Calculated properties

* K4AgPu3S8 (C2/m): r²SCAN+rVV10 plasma frequency 0.33 eV, rms Fermi velocity 0.45 ×10⁵ m/s, resistivity times mean free path 233 ×10⁻¹⁶ Ω m², lowest plasma frequency 0.06 eV, highest plasma frequency 0.43 eV, resistivity times mean free path along best axis 148 ×10⁻¹⁶ Ω m²
* Ba2CaAlSn2 (Ibam): r2SCAN meta-GGA plasma frequency 1.92 eV, rms Fermi velocity 3.10 ×10⁵ m/s, resistivity times mean free path 46.0 ×10⁻¹⁶ Ω m², lowest plasma frequency 1.19 eV, highest plasma frequency 2.59 eV, resistivity times mean free path along best axis 30.0 ×10⁻¹⁶ Ω m²